Calculated properties

According to MACE-MPA-0 (machine-learned potential), BaSr₃O₃ [Imm2] ((001) biaxial strain, ε = -1%) has a strain-induced change in total energy of 0.621 meV/atom and an average in-plane normal stress (+ tensile, − compressive) of -0.345 GPa.

At the r²SCAN level, RaCrS₂ [P4/nmm] (under biaxial strain of +4.5% in the (001) plane, other dimensions fixed) shows a DOS near E_F (about ±0.2 eV) of 0.249 states/eV per atom, a spin polarization around the Fermi energy of 100 %, a maximum site-projected spin moment of 3.582 μB, a m_L (most magnetic element) of -0.024 μB, a strain-induced change in total energy of 45.46 meV/atom and an average in-plane normal stress (+ tensile, − compressive) of 5.643 GPa.